rev-vdW-DF2 predicts that Ru(Me-amd) adsorbed on Ru(0001) (Me-amd: N,N'-dimethylacetamidinate) has a net Bader charge on the adsorbate of -0.24 e, a work function change on adsorption (one adsorbate per 1.02 nm²) of -1.66 eV and a highest harmonic wavenumber of the adsorbate of 3083 cm-1. B2GP-PLYP-D3(BJ)//ωB97X-D3(BJ) predicts that the gas-phase dissociative ionization e⁻ + InEtCl2 → InEtCl + Cl⁺ + 2 e⁻ (remark: not checked against measurements) has a thermochemical threshold energy at 0 K of 16.71 eV. r2SCAN-D4//ωB97X-D3(BJ) predicts that the gas-phase dissociative electron attachment e⁻ + InCl3 → InCl2 + Cl⁻ (remark: not checked against measurements) has a thermochemical threshold energy at 0 K of 0.03 eV. RPBE//r2SCAN+rVV10 gives trichloro(propyl)silane adsorbed on clean Mo(110) (1.12 nm² supercell) (remark: not checked against measurements) a molecular adsorption energy (negative if bound) of 0.46 eV. DFT-PBEsol gives interstitial-type F defect in an electrode/dielectric/electrode stack of Ru(0001) and amorphous Al₂O₃ (2.2 Å from the outermost electrode layer at interface 1, areal density 10.5×10¹³ cm⁻²) (remark: one site in one model; another form of the defect shifts it differently; only its sign was checked against measurements) a shift of the electron barrier (positive if the effective work function rises) of 0.10 eV. harmonic transition-state theory on RPBE//rev-vdW-DF2 predicts that the bimolecular surface reaction of IrCl(CO)₃ and Zn(C₂H₅) adsorbates to Zn(C₂H₅)Cl and Ir(CO)₃ adsorbates on the (111) face of iridium (remark: a bond is so stretched that an adsorbate may be little more than its pieces; no saddle, and the path may rise further) has a log10 of the backward rate constant in s⁻¹ (300 °C, per site at unit coverages) of 10.2. rev-vdW-DF2//r2SCAN+rVV10 gives the etch step *AuBr + *Br → AuBr2(g) (the Au is an adatom, and takes Br from the terrace) on Au(111) with its terrace covered by 3.4 Br per nm² (1.16 nm² surface cell) (remark: not checked against measurements; its electronic state is in doubt; the open-shell product is less sure) a reaction energy (to the separated products) of 1.99 eV and a desorption energy of the gaseous product of 2.50 eV. ωB97M-V/SMD//B3LYP-D4 with no outer waters predicts that [VOCl(OH)(H₂O)₂] in aqueous solution (distorted trigonal bipyramidal, doublet) has a HOMO energy of -9.644 eV, a LUMO energy (may be a diffuse state) of 0.502 eV, a continuum solvation energy of -124.7 kJ/mol and a dipole moment of 4.68 D. hybrid DFT (HSE06) gives a Ti-on-Zr substitution in ordered Hf₀.₅Zr₀.₅O₂ (#65) (remark: less sure for a partly filled d or f shell; a charge may not be stable; the carriers may be the host's own; the host's gap may be too narrow; this method missed its lab check) a transition level above valence band (-1/-2) of 5.14 eV and a transition level below conduction band (-1/-2) of 0.18 eV. LAK + Landauer transport gives interstitial C at the Σ3 (112)[1-10] symmetric tilt grain boundary in CsCl-type NiAl (2.49 solute atoms per nm²) (remark: the same calculation in r2SCAN missed its lab check on pure metals' clean boundaries) a specific resistance added to the clean boundary's of 0.215 fΩ m², a specific resistance of 0.520 fΩ m², a mean electron reflection probability of 35.2 % and a Landauer conductance per area of 0.6767 ×10¹⁵ S/m². HSE06 on r2SCAN+rVV10 geometries gives an unsupported (010) nanosheet comprising 2 cationic layers of orthorhombic Pbcn-HfO₂ (4.9 x 5.7 x 5.2 Å reference cell for hkl, uncovered surfaces) (remark: not checked against measurements; the k-mesh can miss a band edge) an ionisation energy (mean of both faces) of 8.24 eV, an electron affinity (mean of both faces) of 2.58 eV and a calculated band gap (counting any surface states) of 5.7 eV. hybrid DFT (HSE06) predicts that interstitial H near the interface of Al2O3 on GaN(0001) (0.8 Å into the GaN from interface 2, the N face, (000-1), of GaN against Al2O3, bonded to 1 N at charge +1, bonded to 3 Al at charge -1) (remark: one site in one model; the H stays a proton, with its electrons on the stack's own atoms; this method missed its lab check) has an isotropic Ga-69 hyperfine coupling of the atom with the most spin (charge state 0) of 2015.1 MHz. DFT (r2SCAN) predicts that Ca interstitial in a-SiO₂ (total cell charge 0, mean over cells of the lowest-energy site) (remark: not checked against measurements; a learned potential made the glass) has a solution energy (against bulk Ca) of -0.60 eV and a solution energy (against a free Ca atom) of -2.70 eV. PBE0-D3(BJ) gives the gas-phase reaction Fe(CO)4(thf) → Fe(CO)3(thf) + CO (thf: tetrahydrofuran) (remark: this method missed its lab check; a ground state's spin is unsure) a bond dissociation enthalpy at 298 K of 105.2 kJ/mol and a reaction entropy at 298 K and 1 bar of 193 J/(mol K). PBEsol (partly with r2SCAN force constants) + T-matrix and Boltzmann transport gives S on Ge's site in diamond-cubic Ge (Fd-3m) (neutral) (remark: the same calculation in r2SCAN missed its lab check; rough, as its electronic state depends on the k-points; the host's gap nearly or wholly closes in this functional; the force constants are rough) a lattice thermal conductivity at 300 K (1e17 defects/cm³) of 49.9 W/(m K), a lattice thermal conductivity at 300 K (1e18 defects/cm³) of 49.4 W/(m K), a lattice thermal conductivity at 300 K (1e19 defects/cm³) of 45.4 W/(m K), a lattice thermal conductivity at 300 K (1e20 defects/cm³) of 30.2 W/(m K) and a lattice thermal conductivity at 300 K (1e21 defects/cm³) of 11.8 W/(m K). B2GP-PLYP-D3(BJ)//ωB97X-D3(BJ) gives the gas-phase ion-pair dissociation e⁻ + TiCl₄(AsH₃) → TiCl₃(AsH₃)⁺ + Cl⁻ + e⁻ (remark: not checked against measurements) a thermochemical threshold energy at 0 K of 7.23 eV.